Task: estimate the r2SCAN+D3(BJ) result for neutral V_{Ti} (site 1 of 3) in Ti2S3 (P-31c) (40-atom supercell).
Answer: average DOS within approximately ±0.4 eV of the Fermi level 0.494 states/eV per atom

Q: What does r2SCAN+rVV10 give for VBr2 (P-3m1) (remark: not the ground state)?
A: The largest on-site spin moment is 2.716 μ_B.

Task: estimate the SCAN result for GaAl3SbPAs2 (Amm2) (remark: doubtful: the cell isn't fully relaxed).
Answer: hole effective mass m_h* harmonically averaged over directions 0.183 m_0 and GaAl3P2As2–GaAl3Sb2As2 mixing energy (Amm2 endmembers as reference) 9.662 meV atom⁻¹

Task: estimate the DFT (LDA) result for Ti2Sn (P63/mmc).
Answer: average DOS within approximately ±0.4 eV of the Fermi level 0.958 states/eV per atom